{"formula": "Ti in place of one Mo atom 1.7 Å below the Si-terminated hexagonal MoSi2(10-11) surface", "xc": "rev-vdW-DF2", "h_Ti above the clean-surface top atomic plane [Å]": -1.53, "deviation of the titanium atom from the regular lattice position [Å]": 0.14, "shortest Ti–Si distance [Å]": 2.57, "Bader charge of the titanium atom [e]": 1.14, "max. host atom displacement [Å]": 0.11}
{"formula": "Ti in place of one Rh atom in the top plane of the Rh(111) surface", "xc": "rev-vdW-DF2", "h_Ti above the clean-surface top atomic plane [Å]": 0.00, "deviation of the titanium atom from the regular lattice position [Å]": 0.00, "shortest Ti–Rh distance [Å]": 2.63, "Bader charge of the titanium atom [e]": 1.34, "max. host atom displacement [Å]": 0.03}